Computed values

gaseous tris(methylcyclopentadienyl)scandium (Sc(MeCp)3), Sc atom (bonded to 15 C), molecule in isolation by HSE06 ΔSCF on r²SCAN+rVV10 geometries (remark: its lab check passed, but lacked some of these elements; its calibration, in a metal, may not carry over; less sure for a transition metal in a compound) => Sc 2p3/2 binding energy (referenced to the vacuum level, calibrated to one measured line) 405.39 eV